Calculated properties

* CoCu2Al2 in I4mm, Ni replacing Co (NiCo), 1 of 5 replaced: r²SCAN DOS near E_F (about ±0.4 eV) 0.372 states/eV per atom, spin polarization ratio near the Fermi energy -16.45 %, total spin magnetic moment of the cell 3.77 μ_B, maximum spin magnetic moment on a single atom 1.083 μ_B
* Ti6CN in P-31c: optPBE-vdW DOS near E_F (about ±0.4 eV) 0.984 states/eV per atom
* YZr11 in P6/mmm, neutral Zr vacancy (next to 11 Zr), 36-atom cell: OFR2 DOS near E_F (about ±0.4 eV) 1.276 states/eV per atom
* HfV2B6 in P-31m, C replacing B (C_B), 1 of 18 replaced: GGA-PBEsol DOS near E_F (about ±0.4 eV) 0.446 states/eV per atom
* B2 TiRu in Pm-3m: vdW-DF3-opt1 DOS near E_F (about ±0.4 eV) 0.304 states/eV per atom
* AgCu4Sn in F-43m, neutral Ag monovacancy (VAg), 24-atom supercell: MS-PBEl DOS near E_F (about ±0.4 eV) 0.395 states/eV per atom
* CrRh3 in Pm-3m: GAM DOS near E_F (about ±0.4 eV) 1.099 states/eV per atom, spin polarization ratio near the Fermi energy 27.04 %, maximum spin magnetic moment on a single atom 2.426 μ_B
* Ba2PtSi in R3m, neutral Si vacancy, 28-atom cell: r²SCAN DOS near E_F (about ±0.4 eV) 0.755 states/eV per atom
* BaAu3Si in P2_1/m: GGA-PBEsol DOS near E_F (about ±0.4 eV) 0.372 states/eV per atom
* Y3Zn4Al7 in C2/m: r2SCAN+SOC DOS near E_F (about ±0.4 eV) 0.342 states/eV per atom
* ScHf3Al8 in P3m1: GGA-PBEsol DOS near E_F (about ±0.4 eV) 0.416 states/eV per atom
* Co2Ag3Al2 in P-1: r²SCAN DOS near E_F (about ±0.4 eV) 0.621 states/eV per atom
* CuIn in I4/m, neutral native In interstitial (In_i), 24-atom supercell: r²SCAN DOS near E_F (about ±0.4 eV) 0.344 states/eV per atom
* SrNi2Si in Pmmn, neutral Ni monovacancy (VNi), 32-atom supercell: MGGAC DOS near E_F (about ±0.4 eV) 0.461 states/eV per atom
* PtPb3Bi in P42/mnm: LDA DOS near E_F (about ±0.4 eV) 0.437 states/eV per atom
* YbRh2 in Fd-3m, Ag replacing Rh (AgRh), 1 of 16 replaced: r²SCAN (remark: 4f moments left out) DOS near E_F (about ±0.4 eV) 0.821 states/eV per atom, total spin magnetic moment of the cell 0.001 μ_B, maximum spin magnetic moment on a single atom 0.000 μ_B